With r2SCAN+rVV10, we obtain for bulk Al0.86Sc0.14N in the wurtzite structure (ordered alloy with zigzag chains of the rarer cation, stress-free) (remark: not checked against measurements) a spontaneous polarization normal to (0001) (counted from the layered hexagonal structure) of 123.4 μC/cm².